Simulation summary

KMnO2 (Pmc21), double counting: following, kelvin: 600; PBEsol+DMFT at 600 K; magnetic-ion contribution to the states at the poorer edge of the DMFT gap (0 if there is no gap or a wide band sets it): 63 %
manganese metagermanate (R3c), double counting: following, kelvin: 600; PBEsol+DMFT at 600 K; magnetic-ion contribution to the states at the poorer edge of the DMFT gap (0 if there is no gap or a wide band sets it): 0.0 %; mean long-time local moment on manganese in dynamical mean-field theory: 4.9 μ_B
LaVO3 (R-3m), double counting: following, kelvin: 600; PBEsol+DMFT at 600 K; magnetic-ion contribution to the states at the poorer edge of the DMFT gap (0 if there is no gap or a wide band sets it): 0.0 %
AcTiO3 (R-3c), double counting: following, kelvin: 600; PBEsol+DMFT at 600 K; magnetic-ion contribution to the states at the poorer edge of the DMFT gap (0 if there is no gap or a wide band sets it): 0.0 %